compound & space group & system & theory & remark & result & expt. \\
\hline
CoO & P42/mmc & - & DFT (LDA) & - & DOS within ~0.2 eV of EF 1.121 states/eV per atom; average Fermi velocity 1.628 10⁵ m/s; near-EF spin polarization -59.18 %; highest spin magnetic moment among all atomic sites 0.423 Bohr magnetons & CoO (Fm-3m): ordered moment 3.8 μB (for Co, bulk) \\
rutile RuO2 & - & - & DFT-PBE & - & DOS within ~0.2 eV of EF 0.577 states/eV per atom & - \\
PbC3 & P-4m2 & on the lattice of SnC3 & DFT-PBEsol & - & DOS within ~0.2 eV of EF 0.038 states/eV per atom & - \\
L12 ScPt3 & Pm-3m & - & DFT-PBE & - & DOS within ~0.2 eV of EF 0.712 states/eV per atom; average Fermi velocity 3.781 10⁵ m/s & - \\
CaPd2Ge2 & I4/mmm & +1.5% biaxial strain in the (001) plane & DFT-PBE & - & DOS within ~0.2 eV of EF 0.536 states/eV per atom; strain energy per atom 1.618 meV/atom; average in-plane stress (σxx + σyy)/2 (tensile > 0) 1.076 GPa & - \\
Ca2CdSb & Amm2 & - & DFT-PBE & - & DOS within ~0.2 eV of EF 0.288 states/eV per atom; average Fermi velocity 4.816 10⁵ m/s & - \\
TaMnMoP3 & R3 & - & AM05 & - & DOS within ~0.2 eV of EF 0.580 states/eV per atom; near-EF spin polarization -11.94 %; highest spin magnetic moment among all atomic sites 0.496 Bohr magnetons & - \\
FeCo2Mn & Pmmm & in the FeCo2Pt lattice & DFT-PBE & - & DOS within ~0.2 eV of EF 1.397 states/eV per atom; average Fermi velocity 2.214 10⁵ m/s; near-EF spin polarization -15.42 %; highest spin magnetic moment among all atomic sites 2.985 Bohr magnetons & - \\
YbIn2Sb2 & P-3m1 & - & DFT-r2SCAN & - & DOS within ~0.2 eV of EF 0.519 states/eV per atom & - \\
Sb2TiAlO6 & Pmm2 & - & DFT-r2SCAN & - & DOS within ~0.2 eV of EF 0.125 states/eV per atom; near-EF spin polarization 68.41 %; highest spin magnetic moment among all atomic sites 0.645 Bohr magnetons & - \\
rock-salt TiN & - & under biaxial strain of +3% in the (001) plane & DFT-PBE & - & DOS within ~0.2 eV of EF 0.457 states/eV per atom; average Fermi velocity 6.624 10⁵ m/s; strain energy per atom 31.76 meV/atom; average in-plane stress (σxx + σyy)/2 (tensile > 0) 16.16 GPa & - \\
VMoSe4 & P-6m2 & - & PBE+D3(BJ) & - & DOS within ~0.2 eV of EF 0.258 states/eV per atom; near-EF spin polarization -30.95 %; highest spin magnetic moment among all atomic sites 0.840 Bohr magnetons & - \\
MoRu3 & P63/mmc & - & LDA (VWN) & - & DOS within ~0.2 eV of EF 0.934 states/eV per atom & - \\
AlBAs2 & Cm & - & rSCAN & - & DOS within ~0.2 eV of EF 0.104 states/eV per atom & - \\
HfNb3N4 & R-3m & - & revTPSS & - & DOS within ~0.2 eV of EF 0.391 states/eV per atom & - \\
ScCuZn & Cmcm & - & DFT-PBEsol & - & DOS within ~0.2 eV of EF 0.581 states/eV per atom; Voigt–Reuss–Hill shear modulus 43.54 GPa; E_VRH 114.3 GPa; Poisson's ratio νH in the Hill approximation 0.313; polycrystalline P-wave velocity 5.102 km/s; transverse sound velocity vt of the polycrystalline aggregate 2.661 km/s & - \\
MnNiAl2 & P4/mmm & - & DFT-r2SCAN & - & DOS within ~0.2 eV of EF 0.547 states/eV per atom; average Fermi velocity 4.669 10⁵ m/s; near-EF spin polarization -8.66 %; highest spin magnetic moment among all atomic sites 2.689 Bohr magnetons & - \\
ordered Ta0.5Nb0.5P & Pmm2 & - & DFT-PBEsol & - & DOS within ~0.2 eV of EF 0.180 states/eV per atom & - \\
Cr2CoPb & Fm-3m & - & DFT-r2SCAN & - & DOS within ~0.2 eV of EF 0.544 states/eV per atom; average Fermi velocity 3.210 10⁵ m/s; near-EF spin polarization 18.39 %; highest spin magnetic moment among all atomic sites 3.399 Bohr magnetons & - \\
TaN & P-6m2 & in the VN lattice & LDA+SOC & - & DOS within ~0.2 eV of EF 0.094 states/eV per atom & - \\
Mn2FeNi & P4/mmm & under biaxial strain of +0.5% in the (100) plane & DFT-PBEsol & doubtful & DOS within ~0.2 eV of EF 1.385 states/eV per atom; average Fermi velocity 2.628 10⁵ m/s; strain energy per atom 0.691 meV/atom; average in-plane stress (σxx + σyy)/2 (tensile > 0) 2.148 GPa & - \\
WTeO6 & P4/mmm & - & r2SCAN+rVV10 & doubtful & DOS within ~0.2 eV of EF 0.066 states/eV per atom & - \\
hcp Ge & P63/mmc & - & GFN1-xTB (tight binding) & - & DOS within ~0.2 eV of EF 0.435 states/eV per atom; average Fermi velocity 14.42 10⁵ m/s; energy relative to the Pm-3m phase 473.8 meV/atom & - \\
SbGa2N2As & I-4m2 & - & RPBE+D3 & - & DOS within ~0.2 eV of EF 0.290 states/eV per atom & - \\
Ag2CdTl & Pmm2 & - & DFT (LDA) & - & DOS within ~0.2 eV of EF 0.304 states/eV per atom; average Fermi velocity 10.04 10⁵ m/s & - \\
AuIn2Sn2 & C2/m & +1.5% shear strain between [001] and [010] & DFT-PBE & - & DOS within ~0.2 eV of EF 0.436 states/eV per atom; strain energy per atom -0.049 meV/atom; stress in shear -0.025 GPa & - \\
YTi2CoH6 & Amm2 & - & DFT-PBE & - & DOS within ~0.2 eV of EF 0.470 states/eV per atom & - \\
Hf2BO & R-3m & on the lattice of Hf2CO & WC & - & DOS within ~0.2 eV of EF 0.294 states/eV per atom; average Fermi velocity 6.727 10⁵ m/s & - \\
ordered Zr0.25Ti0.75Si & Pm & - & r2SCAN+rVV10 & - & DOS within ~0.2 eV of EF 0.267 states/eV per atom & - \\
KCo2SbAs & I4mm & uniaxially strained by -2.25% along [001] & PBE+rVV10L & - & DOS within ~0.2 eV of EF 0.448 states/eV per atom & - \\
Ge4C & I-4m2 & - & revTPSS & - & DOS within ~0.2 eV of EF 0.093 states/eV per atom & - \\
CuO & Fm-3m & - & LDA (VWN) & - & DOS within ~0.2 eV of EF 0.734 states/eV per atom; average Fermi velocity 4.646 10⁵ m/s & - \\